Calculations on silver on the arsenic site in monoclinic As2Se3 (space group P21/c, monoclinic) (4e Wyckoff site, 3 Se neighbours, mean distance 2.42 Å) with r2SCAN+rVV10 with HSE06 band edges (remark: less sure for a partly filled d or f shell; a charge may not be stable) yield an acceptor ionization energy (0/-) of 1.02 eV, a (0/-) CTL below the CBM of 0.97 eV, a (-/2-) CTL above the VBM of 1.21 eV and a (-/2-) CTL below the CBM of 0.79 eV.
Calculations on silver on the zirconium site in monoclinic O2Zr with HSE06 (remark: less sure for a partly filled d or f shell; the host's gap may be too narrow) yield a (+/-) CTL above the VBM of 1.38 eV and a (+/-) CTL below the CBM of 3.91 eV.
With DD-RSH-CAM, we obtain for hafnium on the magnesium site in MgSe8Zn7 (space group F-43m, cubic) (ordered alloy) (remark: spin-orbit coupling matters here, and is left out; less sure for a partly filled d or f shell) a (2+/+) CTL above the VBM of 2.13 eV, a (2+/+) CTL below the CBM of 1.07 eV, a (+/0) CTL above the VBM of 3.09 eV and a donor ionization energy (+/0) of 0.11 eV.
Calculations on the oxygen self-interstitial in bixbyite O3Y2 (net spin moment: 0 μB for charge 0, 1 μB for charge -1, metastable defect configuration for charge 0) with DD-r2SCAN (remark: one charge is never the lowest (negative U)) yield an acceptor ionization energy (0/-) of 2.87 eV and a (0/-) CTL below the CBM of 3.95 eV.
With DD-RSH-CAM, we obtain for scandium on the zirconium site in HfO4Zr (space group P21, monoclinic) (ordered alloy) (remark: less sure for a partly filled d or f shell; this method missed its lab check) a (+/-) CTL above the VBM of 1.73 eV and a (+/-) CTL below the CBM of 4.99 eV.
Calculations on intralayer Nb interstitial in free-standing monolayer 2H-MoS2 with r2SCAN+rVV10 + SOC (remark: the same atoms are lower as another defect; such values missed their lab check) yield a (2+/+) CTL above the VBM of -0.68 eV, a (2+/+) CTL below the CBM of 2.41 eV, an ε(+2/+1) vs. vacuum of -6.80 eV, a (+/0) CTL above the VBM of 0.17 eV, a donor ionization energy (+/0) of 1.56 eV and an ε(+1/0) vs. vacuum of -5.95 eV.
Calculations on gold on the silicon site in alpha-quartz O2Si (space group P3221, trigonal) (minimum-energy configuration at every charge state) with HSEsol (remark: not checked against measurements) yield a (+/0) CTL above the VBM of 0.78 eV.
With DD-r2SCAN, we obtain for Si on Hf's site next to a vacancy of O in monoclinic HfO2 (space group P21/c) (on the O site with 3 Hf neighbours at a mean 2.08 Å, net spin 0 μB at charge -2 and 1 μB at charge -3, in a metastable form at charge -3) (remark: it has rearranged away from the named sites; one charge is never the lowest (negative U)) a (2-/3-) CTL above the VBM of 5.91 eV and a (2-/3-) CTL below the CBM of 0.67 eV.
Calculations on a single interstitial Sb atom in a-SiBCN:H with 8% H (averaged over the lowest-energy site in each cell) with DD-PBE0 on r2SCAN geometries (remark: not checked against measurements; the glass is a bond-switching model; the guest binds to a flaw of the glass in some cells; inside a band) yield a (4+/3+) CTL above the VBM of -0.25 eV.
With HSE06, we obtain for Be on Si's site next to Mg on Si's site in 4H-SiC (space group P63mc) (on the quasi-cubic site of Si and the quasi-cubic site of Si, net spin 0 μB at charge -2 and 1 μB at charge -3, in a metastable form at charge -3) (remark: the spin is unsure; the pair isn't bound at some charges) a (2-/3-) CTL above the VBM of 1.55 eV and a (2-/3-) CTL below the CBM of 1.59 eV.
Calculations on boron on the beryllium site next to fluorine on the oxygen site in wurtzite BeO (space group P63mc, hexagonal) (minimum-energy configuration at every charge state) with DD-r2SCAN (remark: not checked against measurements) yield a (+/0) CTL above the VBM of 7.69 eV, a ∂(ε(+1/0) − E_VBM)/∂P of 14 meV/GPa and a shift per unit pressure of the (+1/0) trap depth measured from the conduction band edge, E_C − E_T of 37 meV/GPa.
Calculations on B on C's site next to a vacancy of C in C (space group Fd-3m) (net spin 2 μB at charge -1 and 1 μB at charge -2) with DD-r2SCAN (remark: the pair isn't bound at some charges) yield a (-/2-) CTL above the VBM of 4.53 eV and a (-/2-) CTL below the CBM of 1.05 eV.